Nd1 O4 Os1 in No. 33
functional: DFT (r2SCAN)
ΔH_f: -2.26 eV per atom

As1 Ca2 P1 Sn2 in No. 99
functional: r²SCAN+rVV10
ΔH_f: -0.88 eV per atom

As2 Cu1 Te1 in No. 12
functional: DFT (r2SCAN)
ΔH_f: 0.07 eV per atom

Cs3U3NpS8 in R-3m
functional: r²SCAN+rVV10
ΔH_f: -1.84 eV per atom

C18H12FeN5O3 in No. 4
functional: r²SCAN+rVV10
ΔH_f: -0.10 eV per atom

Al4 Au1 La2 Pd3 in No. 115
functional: DFT (r2SCAN)
ΔH_f: -0.86 eV per atom

O9 Ra1 Si3 Ti1 in No. 188
functional: DFT (r2SCAN)
ΔH_f: -3.19 eV per atom

Sr4Zn2Ga in R-3m
functional: DFT (r2SCAN)
ΔH_f: -0.19 eV per atom

C22H24Cd2N10O12S2 in No. 2
functional: r²SCAN+rVV10
ΔH_f: -0.17 eV per atom

Ba2 Ni1 Sr8 in No. 2
functional: DFT (r2SCAN)
ΔH_f: 0.00 eV per atom

Ca3Au4Zn2In2 in P-3m1
functional: DFT (r2SCAN)
ΔH_f: -0.60 eV per atom

Cl7 Pa1 Rb2 in No. 15
functional: r²SCAN+rVV10
ΔH_f: -2.27 eV per atom

Fe1 Ge1 O8 Pa2 in No. 65
functional: r²SCAN+U
ΔH_f: -2.94 eV per atom

Mg3 Rh1 in No. 194
functional: DFT (r2SCAN)
ΔH_f: -0.32 eV per atom

Ca1 La2 Se4 in No. 63
functional: r²SCAN+rVV10
ΔH_f: -2.24 eV per atom

As1 Au3 Ca2 in No. 69
functional: DFT (r2SCAN)
ΔH_f: -0.84 eV per atom